{"formula": "W(110), with half a layer of O in threefold hollows (2×1)", "case": "reaction MoO2Cl2 → MoO2Cl* + Cl*, 1.13 nm² cell, gas at 10 Pa", "xc": "transition-state theory on rev-vdW-DF2//r2SCAN+rVV10", "remark": "this method missed its lab check on sticking probabilities; a bond of the adsorbed molecule is much longer than in the gas; a lower path may exist; a structure isn't fully relaxed; other bonds change too; the product can fall back, so it assumes a further step that takes 1 s", "log10 of the net rate per site in s⁻¹ at 150 °C, ignoring competing reactions": 4.1, "log10 of the net rate per site in s⁻¹ at 250 °C, ignoring competing reactions": 3.8, "log10 of the net rate per site in s⁻¹ at 350 °C, ignoring competing reactions": 3.3, "log10 of the net rate per site in s⁻¹ at 450 °C, ignoring competing reactions": 2.2}
{"formula": "TiN(111), with a full layer of O in the places of the next N, and H on one O in three", "case": "reaction O-H* + Ru(PhEt)(Et-chd) → O-Ru(Et-chd)(PhEt·H)* (Ru(PhEt)(Et-chd) = (1-ethyl-1,4-cyclohexadiene)(ethylbenzene)ruthenium), 0.93 nm² cell, gas at 10 Pa", "xc": "transition-state theory on optB88-vdW//r2SCAN+rVV10", "remark": "r2SCAN+rVV10 missed its lab check on sticking probabilities; a higher saddle may lie on the way; a structure isn't fully relaxed; crowded by its periodic images; the path runs on past a lower product; the product can fall back, so it assumes a further step that takes 1 s; with estimated vibrations", "log10 of the net rate per site in s⁻¹ at 150 °C, ignoring competing reactions": -15.1, "log10 of the net rate per site in s⁻¹ at 250 °C, ignoring competing reactions": -13.0, "log10 of the net rate per site in s⁻¹ at 350 °C, ignoring competing reactions": -13.5, "log10 of the net rate per site in s⁻¹ at 450 °C, ignoring competing reactions": -14.0}
{"formula": "bare Cu(111) surface", "case": "reaction Ru(EtCp)2 → Ru(EtCp)* + EtCp* (Ru(EtCp)2 = bis(ethylcyclopentadienyl)ruthenium) at a full inhibitor layer of imidazole (bound by imidazole → C3H3N2* + ½ H2; 6.1 per nm²), 1.48 nm² supercell, gas pressure 10 Pa", "xc": "transition-state theory on optB88-vdW//r2SCAN+rVV10", "remark": "not checked against measurements; a surface atom is drawn up, over an unknown barrier; from a constrained structure, not a true saddle; the final products' energy is unknown; with estimated vibrations", "log10 of the net rate per site in s⁻¹ at 150 °C, ignoring competing reactions": -40.6, "log10 of the net rate per site in s⁻¹ at 250 °C, ignoring competing reactions": -33.0, "log10 of the net rate per site in s⁻¹ at 350 °C, ignoring competing reactions": -27.7}
{"formula": "a-SiO2 (4.1 OH/nm²)", "case": "reaction O-H* + CoCp(CO)2 → O-Co(CO)2* + CpH (CoCp(CO)2 = dicarbonyl(cyclopentadienyl)cobalt) at a full inhibitor layer of acetic acid (bound by AcOH + OH* → C2H3O2* + H2O; 3.4 per nm²), less one molecule per cell,, 1.45 nm² supercell, gas pressure 10 Pa", "xc": "transition-state theory on optB88-vdW//r2SCAN+rVV10", "remark": "not checked against measurements; one patch of a glass that a learned potential made; the slab has a lower form; with estimated vibrations", "log10 of the net rate per site in s⁻¹ at 150 °C, ignoring competing reactions": -14.3, "log10 of the net rate per site in s⁻¹ at 250 °C, ignoring competing reactions": -11.7, "log10 of the net rate per site in s⁻¹ at 350 °C, ignoring competing reactions": -9.8}